First-principles data

Se_{i} (q = 0) in monoclinic Zn6S5Se (C2, #5) (36-atom cell, from the pure elements) was studied in DFT-HSE06, where its energy of formation equals 2.7 eV.

Within vdW-DF3-opt2, Ti_{Pd} (q = 0) (5-fold site) in tetragonal Sr2TiPd3As4 (P-4m2, #115) (40-atom cell, from the pure elements) (remark: doubtful: it includes the strain energy of another functional's geometry) is found to have an energy of formation of 0.8 eV.

Within SCAN, Sn_{Pb} (q = 0) (site 3 of 3) in orthorhombic Pb6SnS7 (Immm, #71) (28-atom cell, from the pure elements) (remark: doubtful: it includes the strain energy of another functional's geometry) is found to have an energy of formation of 0.5 eV.

Within DFT-r2SCAN, V_{Sb} (q = 0) in triclinic LaPt5Sb (P-1, #2) (42-atom cell, from the pure elements) is found to have an energy of formation of 2.9 eV.

H_{i} (q = 0) in tetragonal Ni6AuCu2Sn3 (I4/mmm, #139) (24-atom cell, from the pure elements) was studied in DFT (LDA) (remark: doubtful: it includes the strain energy of another functional's geometry), where its energy of formation equals 0.1 eV.

V_{Gd} (q = 0) in hexagonal Laves phase GdOs2 (36-atom cell, Gd-rich) was studied in DFT-r2SCAN, where its energy of formation equals 3.6 eV.

Within MACE-MPA-0 (machine-learned potential), V_{N} (q = 0) in tetragonal HfZrN2O (I4mm, #107) (25-atom cell, from the pure elements) is found to have an energy of formation of 3.8 eV.

A neutral Na vacancy in Na2IrF6 (P-31m) (27-atom cell, from the pure elements) was studied in DFT-PBEsol, where its energy of formation equals 3.5 eV.